| formula | symmetry | theory | hole mass (at 18° from [1−10]) [m_e] | hole mass (at 15° from [111]) [m_e] | hole mass (at 29° from the normal to the ac plane) [m_e] |
|---|---|---|---|---|---|
| TlZnBr₃ | #1 | r2SCAN+rVV10 | 1.7 | 3.8 | 7.3 |